First-principles data

According to RPBE, a substitutional Si dopant in ruthenium metal (remark: the same calculation in PBEsol missed its lab check) has a relaxation volume of -1.0 Å3, a biaxial strain coefficient of the formation energy, (001) plane, tensile strain positive of 44 meV/% and a formation energy change per unit tensile strain under [100] uniaxial stress of 16 meV/%.